First-principles data

[HSE06] Ge3As2P (C2/m): theoretical band gap Eg = 1.2 eV
[r2SCAN] SrPt2Al (Pnma): theoretical band gap Eg = 0.0 eV